First-principles data

Task: estimate the GGA-PBEsol result for Mn4P2O9 (Pnma).
Answer: polycrystalline transverse sound velocity 2.888 km/s and θ_D^el 413.7 K

Q: What does r²SCAN give for Mn5FeCo4 (P4/mmm) (remark: doubtful)?
A: The polycrystalline transverse sound velocity is 3.608 km/s and the θ_D^el is 526.5 K.

Q: What does GGA-PBEsol give for MnNi2Ga3 (P4/mmm) (remark: not the ground state)?
A: The polycrystalline transverse sound velocity is 2.733 km/s and the θ_D^el is 397.1 K.

Task: estimate the GGA-PBEsol result for PtNi6Cu (P4/mmm).
Answer: polycrystalline transverse sound velocity 2.938 km/s and θ_D^el 438.2 K

Q: What does PET-MAD-S 1.6 (machine-learned potential) give for CuAgAl2Te4 (P1)?
A: The polycrystalline transverse sound velocity is 1.814 km/s and the θ_D^el is 196.8 K.

Task: estimate the MACE-MPA-0 (machine-learned potential) result for ordered Hf0.5Ti0.5NiCuIn (I-4).
Answer: polycrystalline transverse sound velocity 1.840 km/s and θ_D^el 243.9 K

Task: estimate the GGA-PBEsol result for ordered InMo0.5W0.5N3 (R3).
Answer: polycrystalline transverse sound velocity 2.872 km/s and θ_D^el 418.3 K

Task: estimate the PET-OMat-S (machine-learned potential) result for NbVB2 (P-1).
Answer: polycrystalline transverse sound velocity 5.450 km/s and θ_D^el 819.0 K

Task: estimate the GGA-PBEsol result for ScMn2In4 (I4/mmm).
Answer: polycrystalline transverse sound velocity 2.214 km/s and θ_D^el 274.5 K

Q: What does PET-OMat-S (machine-learned potential) give for Ta4Al2CN (P-31m)?
A: The polycrystalline transverse sound velocity is 2.876 km/s and the θ_D^el is 392.4 K.

Q: What does GGA-PBEsol give for Co8Pt (I4/mmm) (lattice parameters set to Co8Ni values)?
A: The polycrystalline transverse sound velocity is 3.445 km/s and the θ_D^el is 525.0 K.

Task: estimate the GGA-PBEsol result for Ti2MnF9 (P-3m1).
Answer: polycrystalline transverse sound velocity 3.406 km/s and θ_D^el 459.2 K

Q: What does HSE03 give for cadmium aluminate (Imma)?
A: The polycrystalline transverse sound velocity is 4.198 km/s and the θ_D^el is 636.8 K.

Q: What does GGA-PBEsol give for CaSbO3 (C2/m) (lattice parameters set to SrSbO3 values)?
A: The polycrystalline transverse sound velocity is 3.102 km/s and the θ_D^el is 425.8 K.

Task: estimate the GGA-PBEsol result for Mo4IrCoSi2 (P-4m2).
Answer: polycrystalline transverse sound velocity 2.446 km/s and θ_D^el 344.1 K

Task: estimate the PET-OMat-S (machine-learned potential) result for LiYbTe2 (Fd-3m).
Answer: polycrystalline transverse sound velocity 1.787 km/s and θ_D^el 194.3 K

Task: estimate the GGA-PBEsol result for Ce2CuO4 (I4/mmm).
Answer: polycrystalline transverse sound velocity 2.972 km/s and θ_D^el 422.3 K

Q: What does PET-OMat-S+D3(BJ) (machine-learned potential) give for ordered BeSiP1.5As0.5 (P1) (P1 atomic arrangement with 58% mixed pairs)?
A: The polycrystalline transverse sound velocity is 4.623 km/s and the θ_D^el is 594.8 K.

Task: estimate the PET-OMat-S (machine-learned potential) result for ordered K0.5Na0.5CuS (Pmma) (Cm atomic arrangement with 57% mixed pairs).
Answer: polycrystalline transverse sound velocity 2.631 km/s and θ_D^el 320.0 K

Q: What does r²SCAN give for KSnH (P21/m)?
A: The polycrystalline transverse sound velocity is 1.800 km/s and the θ_D^el is 197.1 K.

Q: What does GGA-PBEsol give for PuSi3 (P4/mmm)?
A: The polycrystalline transverse sound velocity is 3.299 km/s and the θ_D^el is 431.9 K.

Task: estimate the r²SCAN result for BaSiOSe2 (P212121).
Answer: polycrystalline transverse sound velocity 1.964 km/s and θ_D^el 220.8 K

Q: What does GGA-PBEsol give for Pt2Ni3 (I4/mmm)?
A: The polycrystalline transverse sound velocity is 2.621 km/s and the θ_D^el is 377.4 K.

Task: estimate the r²SCAN result for Fe3Co4Si (I4/mmm).
Answer: polycrystalline transverse sound velocity 3.917 km/s and θ_D^el 578.4 K

Task: estimate the SG4 result for Ta2Cd (Fmmm).
Answer: polycrystalline transverse sound velocity 2.154 km/s and θ_D^el 272.2 K

Task: estimate the HSE result for LaCoSiP (P4/nmm) (lattice parameters set to LaIrSiP values).
Answer: polycrystalline transverse sound velocity 2.581 km/s and θ_D^el 312.7 K

Q: What does MACE-MPA-0 (machine-learned potential) give for Cu3AgO4 (P2)?
A: The polycrystalline transverse sound velocity is 1.730 km/s and the θ_D^el is 255.4 K.

Q: What does PET-OMAD-S (machine-learned potential) give for Y2SnTe4 (P1) (P1-type ordering)?
A: The polycrystalline transverse sound velocity is 1.696 km/s and the θ_D^el is 174.2 K.

Q: What does GGA-PBEsol give for Nb2Ni (Fmmm)?
A: The polycrystalline transverse sound velocity is 2.759 km/s and the θ_D^el is 373.7 K.

Q: What does LDA give for SnGe (Pmma)?
A: The polycrystalline transverse sound velocity is 2.300 km/s and the θ_D^el is 249.8 K.

Task: estimate the HSE result for MgNi2Al (P63/mmc).
Answer: polycrystalline transverse sound velocity 3.030 km/s and θ_D^el 419.7 K

Q: What does GGA-PBEsol give for Rb2LaInO4 (P2/m)?
A: The polycrystalline transverse sound velocity is 2.541 km/s and the θ_D^el is 326.2 K.